Q: What does r²SCAN give for a H dopant on a Ge site (H_{Ge}) (site 3 of 3) in Sn3Ge3Si8 in R3m, rhombohedral (1 in 9)?
A: The substitution energy is 2.1 eV.

Task: estimate the HSE06 result for a (0 0 1)-oriented Ag4TeO5 surface in I4/m, tetragonal (3.9 Å film) (remark: doubtful: this k-mesh is coarse for a metal).
Answer: ionization potential 6.7 eV

Task: estimate the HSE06+D3 result for SbH4I in P4/nmm.
Answer: Poisson's ratio (Hill average) 0.288

Task: estimate the r²SCAN result for a (1 1 0)-oriented SnFe2PbO6 surface in Pmn2_1, orthorhombic (8.9 Å film) (remark: not the ground state).
Answer: net magnetic moment 0.9 μB per atom

Task: estimate the MS-B86bl result for neutral Al on the Sc site (Al_{Sc}) in Al5Mn2Sc in I4/mmm, tetragonal (32-atom cell).
Answer: density of states within about 0.4 eV of the Fermi level 0.499 states/eV per atom, spin polarisation near the Fermi level -19.94 %, net spin moment of the cell 22 μB and largest spin moment on one atom 2.948 μB

Task: estimate the BEEF-vdW result for a sheet of Bi2PbS4 in R-3m, rhombohedral (2 layers).
Answer: ionization potential 6.7 eV

Task: estimate the GGA-PBEsol result for PbSn2Ti3Zr3 in P-62m, hexagonal.
Answer: formation energy -0.4 eV per atom

Task: estimate the r²SCAN+rVV10 result for a neutral Pt vacancy (site 2 of 4) in Pt4SSe2Te5 in P3m1 (36-atom cell, from the pure elements).
Answer: formation energy 1.9 eV

Q: What does r²SCAN give for a Sb dopant on a Ge site (Sb_{Ge}) (site 1 of 3) in a sheet of Ge4SSe3 (1 in 16) (remark: doubtful: the k-mesh, or the interpolation on it, may be too coarse)?
A: The net spin moment of the cell is 1 μB and the largest spin moment on one atom is 0.226 μB.

Q: What does HSE06 give for an Au dopant on a Pb site (Au_{Pb}) (site 4 of 4) in Pb7S5Se2 in C2/m, monoclinic (1 in 21)?
A: The computed widest gap near the Fermi level is 0.856 eV and the computed gap between filled and empty levels is 0.000 eV.

Task: estimate the r²SCAN+D3(BJ)-ATM result for Ba4SbTe2Cl in I4/mmm, tetragonal (remark: doubtful).
Answer: mean electron effective mass 0.39 electron masses

Q: What does PET-OMAD-S (machine-learned potential) give for AlScGe in C2/m, monoclinic?
A: The volume is 18 Å³ per atom.

Task: estimate the r²SCAN result for the (0001) surface of Ta2Mo5 in R-3m (19.3 Å film).
Answer: surface energy 3.1 J/m²

Q: What does GGA-PBEsol give for a (0 1 0)-oriented Cu2NiTi surface in P2_1/m, monoclinic (5.6 Å film)?
A: The work function is 4.1 eV.

Task: estimate the GGA-PBEsol result for a substitutional Mn impurity (Mn_{Si}) in hexagonal diamond silicon in P6_3/mmc, hexagonal (1 in 72).
Answer: net spin moment of the cell 3 μB and largest spin moment on one atom 2.899 μB

Q: What does SevenNet-0 (machine-learned potential) give for a (10-10)-oriented InPd2Sr surface in R-3m, rhombohedral (8.0 Å film)?
A: The surface energy is 0.8 J/m².

Task: estimate the GGA-PBEsol result for a Rb dopant on a Ba site (Rb_{Ba}) in CuBa2N2 in I4/mmm, tetragonal (1 in 10).
Answer: density of states within about 0.4 eV of the Fermi level 0.577 states/eV per atom

Q: What does r²SCAN give for TiNi6Zn in P4/mmm?
A: The density of states within about 0.4 eV of the Fermi level is 0.621 states/eV per atom, the spin polarisation near the Fermi level is -52.31 % and the largest spin moment on one atom is 0.297 μB.

Task: estimate the GGA-PBEsol result for LiRbBr2 in Immm, orthorhombic.
Answer: lowest optical phonon at the zone centre (negative if imaginary) 21.56 cm⁻¹

Q: What does r²SCAN give for a (1 1 0)-oriented Ga6NiLa2 surface in Fm-3m, cubic (9.4 Å film)?
A: The surface energy is 1.1 J/m².

Q: What does MACE-MPA-0 (machine-learned potential) give for AuAgCs8Br6 in Immm, orthorhombic?
A: The volume is 50 Å³ per atom.

Q: What does HSE06 give for a (1 0 1)-oriented In5Hf4Mg surface in P4/mmm, tetragonal (6.1 Å film)?
A: The density of states within about 0.2 eV of the Fermi level is 0.749 states/eV per atom.

Q: What does r²SCAN+D3(BJ)-ATM give for neutral Te on the Sb site (Te_{Sb}) in a sheet of BiSnSbTe4 (28-atom cell) (remark: doubtful)?
A: The net spin moment of the cell is 1 μB and the largest spin moment on one atom is 0.321 μB.

Q: What does r²SCAN give for a neutral Sn vacancy (V_{Sn}) in SnNb4C2S in P-6m2, hexagonal (32-atom cell, from the pure elements) (remark: doubtful)?
A: The formation energy is 1.6 eV.

Q: What does HSE12s give for a (11-20)-oriented ZrHfCSb surface in P-3m1, trigonal (8.5 Å film)?
A: The computed band gap is 0.0 eV.

Task: estimate the r²SCAN result for a neutral Be-on-Ag antisite in BeAgVO4 in I-4 (35-atom cell, from the pure elements).
Answer: formation energy -0.7 eV

Task: estimate the HSE12s result for the (100) surface of Sc5SnTe5 in C2/m (18.4 Å film).
Answer: computed band gap 0.0 eV

Task: estimate the r²SCAN result for Nb3Ta13 in Amm2, orthorhombic.
Answer: lattice constant a 6.610 Å, lattice constant b 9.352 Å and lattice constant c 9.353 Å

Task: estimate the r²SCAN result for In2Te in C2/m, monoclinic.
Answer: density of states within about 0.2 eV of the Fermi level 0.206 states/eV per atom

Task: estimate the LDA result for Pd8SbP2 in C2/m.
Answer: density of states within about 0.4 eV of the Fermi level 0.396 states/eV per atom

Q: What does SevenNet-0 (machine-learned potential) give for an Ir dopant on a Co site (Ir_{Co}) (next to 4 Co, 4 Ru and 4 Ta) in Co3Ru3Ta2 in P-4m2, tetragonal (1 in 12)?
A: The substitution energy is -0.8 eV.

Q: What does GGA-PBEsol give for a sheet of NiPt3O8?
A: The electron affinity is 6.3 eV.